Calculated properties

- LiSTl in P4/nmm: r2SCAN+rVV10 mean valence-band hole mass parallel to the layers 0.67 mₑ